| formula | space group | system | method | remark | result |
|---|---|---|---|---|---|
| K2AuSb | Cmcm | Ge substituting for Sb, 1 in 8 | r2SCAN | - | total spin magnetic moment of the cell 1 Bohr magnetons; max. atomic spin moment ms 0.221 Bohr magnetons |
| Co6 Cu5 Ru3 | P3m1 | Ag substituting for Ru (Ag_Ru) (site 2 of 3), with 11.1% silver | PBEsol | doubtful: the cells may be in different spin or electronic states, so their differences needn't come from the stated change | total spin magnetic moment of the cell 23.7 Bohr magnetons |
| MnSbS2Cl | Pnma | Te substituting for S (5-fold site), 1 in 16 | PBEsol | not the ground state | total spin magnetic moment of the cell 40 Bohr magnetons; max. atomic spin moment ms 4.318 Bohr magnetons |
| Al3 Cd2 In1 O8 | Cm | Au substituting for Cd (Au_Cd) (site 2 of 2), substitution level 1/4 | TASK | - | total spin magnetic moment of the cell 1 Bohr magnetons; max. atomic spin moment ms 0.363 Bohr magnetons |
| In2 Se4 Zn1 | P-42m | neutral vacancy on the Zn sublattice (V_Zn), 28-atom simulation cell | WC | - | total spin magnetic moment of the cell 2 Bohr magnetons; max. atomic spin moment ms 0.202 Bohr magnetons |
| pseudobrookite-type MgTi2O5 | - | Ag substituting for Ti (Ag_Ti), substitution level 1/12 | r2SCAN+rVV10 | - | total spin magnetic moment of the cell 1 Bohr magnetons; max. atomic spin moment ms 0.338 Bohr magnetons |
| Li4 O5 Se1 | C2/c | Nb substituting for Se (Nb_Se), substitution level 1/4 | PBEsol | doubtful: the moment doesn't fit the electron count, so bands are partly filled on this k-mesh | total spin magnetic moment of the cell 0.885 Bohr magnetons; max. atomic spin moment ms 0.084 Bohr magnetons |
| Cu2 S4 Sn1 Zn1 | I-42m | Mo substituting for Zn (Mo_Zn), substitution level 1/5 | CAM-B3LYP | doubtful | total spin magnetic moment of the cell 2 Bohr magnetons |
| Cr1 F6 Fe1 Tl2 | I4/mmm | neutral native Fe interstitial (Fe_i), 30-atom simulation cell | r2SCAN | - | total spin magnetic moment of the cell 26 Bohr magnetons; max. atomic spin moment ms 3.741 Bohr magnetons |
| Mn7 N8 Ru1 | Fmmm | closely spaced impurity pair | HSE06 | not the ground state | total spin magnetic moment of the cell 54 Bohr magnetons; max. atomic spin moment ms 3.757 Bohr magnetons |
| Cs2NaFeCl6 | I4/mmm | Br substituting for Cl, 1 in 18 | PBEsol | - | total spin magnetic moment of the cell 15 Bohr magnetons; max. atomic spin moment ms 3.899 Bohr magnetons |
| Ba2 Bi2 Zn1 | C2/c | Sb substituting for Zn (Sb_Zn), substitution level 1/6 | r2SCAN+D3(BJ) | - | total spin magnetic moment of the cell 1 Bohr magnetons; max. atomic spin moment ms 0.220 Bohr magnetons |
| MnCo3Se4 | P-43m | Cu substituting for Mn, 1 in 4 | HSE12s | doubtful | total spin magnetic moment of the cell 38 Bohr magnetons; max. atomic spin moment ms 3.823 Bohr magnetons |
| Bi1 K2 S4 Y1 | P2/m | neutral Y antisite on the K site (Y_K) (site 2 of 2), 32-atom simulation cell | optB86b-vdW | doubtful | total spin magnetic moment of the cell 0.008 Bohr magnetons; max. atomic spin moment ms 0.002 Bohr magnetons |
| Ba1 O2 Rb2 | C2/m | Na substituting for Ba (Na_Ba), substitution level 1/7 | SOGGA11 | - | total spin magnetic moment of the cell 1 Bohr magnetons; max. atomic spin moment ms 0.064 Bohr magnetons |
| At1 K1 | Fm-3m | neutral vacancy on the K sublattice (V_K), 32-atom simulation cell | PBEsol | doubtful | total spin magnetic moment of the cell 0.233 Bohr magnetons; max. atomic spin moment ms 0.025 Bohr magnetons |